DFT results

Co(0001) on ZnTiO3(10−14) (ilmenite structure) by r²SCAN+rVV10 with HSE06 band edges => barrier height ΦBn 1.57 eV
orthorhombic V2B3(010)/hexagonal MoTe2(0001) Schottky contact by r²SCAN+rVV10 with HSE06 band edges (remark: this method failed a lab check: a barrier's change between two metals on one substrate) => barrier height ΦBn 0.34 eV, barrier height ΦBp 0.86 eV
TiCu2Al in contact with CdS(000-1) by r²SCAN with HSE06 band edges (remark: this method failed its lab check) => barrier height ΦBn 0.52 eV, barrier height ΦBp 1.65 eV
hexagonal Tc(10-10)/orthorhombic SrBi2Ta2O9(110) Schottky contact by r²SCAN+rVV10 with HSE06 band edges (remark: this method failed a lab check: a barrier's change between two metals on one substrate) => barrier height ΦBn 0.29 eV, barrier height ΦBp 3.44 eV
HfMo2 in contact with Ge(110) by r²SCAN with HSE06 band edges (remark: this method failed its lab check) => barrier height ΦBn 0.31 eV, barrier height ΦBp 0.34 eV
CoSi2 in contact with Si(111), with interfacial Be by r²SCAN with HSE06 band edges (remark: this method failed its lab check) => barrier height ΦBn 0.70 eV, barrier height ΦBp 0.42 eV
tetragonal RuO2(110)/cubic Rb2PbCl6(100) Schottky contact by r²SCAN+rVV10 with HSE06 band edges (remark: this method failed a lab check: a barrier's change between two metals on one substrate) => barrier height ΦBn 0.20 eV, barrier height ΦBp 2.08 eV
trigonal NiTe2(0001)/orthorhombic GeF2(101) Schottky contact by r²SCAN+rVV10 with HSE06 band edges (remark: this method failed a lab check: a barrier's change between two metals on one substrate) => barrier height ΦBn 2.64 eV, barrier height ΦBp 2.50 eV
AlO0.33N0.78–1L MoS2 interface by r²SCAN with hybrid band edges (remark: a learned potential made the glass; this method failed its lab check) => conduction band offset ΔEc (positive if lower in MoS2) 1.55 eV, valence band offset ΔEv (positive if lower in AlO0.33N0.78) 0.725 eV
monoclinic ZrTe3(10-1)/hexagonal YInO3(11-20) Schottky contact by r²SCAN+rVV10 with HSE06 band edges (remark: this method failed a lab check: a barrier's change between two metals on one substrate) => barrier height ΦBn 0.79 eV, barrier height ΦBp 2.78 eV
PdAs2 in contact with SiGe(100) by r²SCAN with HSE06 band edges (remark: this method failed its lab check) => barrier height ΦBn 0.79 eV, barrier height ΦBp 0.25 eV
Ca in contact with InAs(110) by r²SCAN with HSE06 band edges (remark: this method failed a lab check: a barrier's change between two contacts on one III–V crystal; this method failed a lab check: a barrier's change between two nitrides or other such compounds on Si or Ge) => barrier height ΦBn -0.35 eV, barrier height ΦBp 0.60 eV
1L InSe/TaSe2 interface by r²SCAN+rVV10 with HSE06 band edges (remark: this method failed a lab check: a barrier's change between two contacts, against spectra) => barrier height ΦBn 1.399 eV, barrier height ΦBp 1.013 eV
Ni(111)/BaO-terminated BaTiO3(001) (cubic perovskite type) by r²SCAN+rVV10 with HSE06 band edges (remark: the interface didn't stay intact) => barrier height ΦBn 1.59 eV
Nb3Pb in contact with 4H-SiC(0001) by r²SCAN with HSE06 band edges (remark: this method failed its lab check) => barrier height ΦBn 0.86 eV, barrier height ΦBp 2.28 eV
1L antimonene/HfTe2 interface by r²SCAN+rVV10 with HSE06 band edges (remark: this method failed a lab check: a barrier's change between two contacts, against spectra) => barrier height ΦBn 1.401 eV, barrier height ΦBp 0.068 eV
P6/mmm ThNi2(10-11) on Pmc21 AlInN2(010) [wurtzite (10-10)] by r²SCAN+rVV10 with HSE06 band edges (remark: this method failed a lab check: a barrier's change between two metals on one substrate) => barrier height ΦBn 0.46 eV, barrier height ΦBp 2.06 eV
P4/mmm TiAl(110) on P3121 Te(10-10) by r²SCAN+rVV10 with HSE06 band edges (remark: this method failed a lab check: a barrier's change between two metals on one substrate) => barrier height ΦBn 0.27 eV, barrier height ΦBp 0.14 eV
TiAl in contact with AlGaN2(10-10) by r²SCAN with HSE06 band edges (remark: this method failed its lab check) => barrier height ΦBn 1.40 eV, barrier height ΦBp 2.78 eV
TaPt3 in contact with diamond(111) by r²SCAN with HSE06 band edges (remark: this method failed its lab check) => barrier height ΦBn 4.22 eV, barrier height ΦBp 1.08 eV
tetragonal Mo2N(100)/orthorhombic MgB4(100) Schottky contact by r²SCAN+rVV10 with HSE06 band edges (remark: this method failed a lab check: a barrier's change between two metals on one substrate) => barrier height ΦBn 0.97 eV, barrier height ΦBp -0.30 eV
hexagonal WN(0001)/cubic ZrO2(111) Schottky contact by r²SCAN+rVV10 with HSE06 band edges (remark: this method failed a lab check: a barrier's change between two metals on one substrate) => barrier height ΦBn 1.38 eV, barrier height ΦBp 3.62 eV
1L PtTe2/NbS2 interface by r²SCAN+rVV10 with HSE06 band edges (remark: this method failed a lab check: a barrier's change between two contacts, against spectra) => barrier height ΦBn 0.999 eV, barrier height ΦBp -0.348 eV
Y5Si3 in contact with Si(111), with interfacial Pt by r²SCAN with HSE06 band edges (remark: this method failed its lab check) => barrier height ΦBn 0.27 eV, barrier height ΦBp 0.85 eV